## Mo2AsS2 in #11, (010)-oriented surface, 7.9 Å thick film
r2SCAN+rVV10 results
surface energy: 1.50 J m⁻²

## intermetallic CoNiAl6 in #160, (11-20)-oriented surface, 4.1 Å thick film
MACE-MPA-0 (machine-learned potential) results
surface energy: 1.22 J m⁻²

## rubidium potassium magnesium hydride RbKMgH4 in #107, (100)-oriented surface, 8.1 Å thick film
sX-LDA results
remark: doubtful: it includes the strain energy of another functional's geometry
surface energy: 0.41 J m⁻²

## AcHO2 in #11, (100)-oriented surface, 4.3 Å thick film
PBEsol results
surface energy: 0.51 J m⁻²